Task: estimate the r2SCAN result for S at the Ru/Ti coincidence interface (Ru(0001) ∥ Ti(0001)) (most stable site, one solute atom per 1.01 nm², matched at 16:13 surface cells, rotated by 13.9°, Ti strained by 2.2% and 2.2%) (remark: an idealized interface, with no sites tried inside the Ti).
Answer: nearest Ti neighbor distance of the S solute 2.26 Å, nearest Ru neighbor distance of the S solute 2.36 Å, Hirshfeld spin moment of the S solute 0.00 Bohr magnetons and site volume of the S solute from Voronoi tessellation 12.0 Å³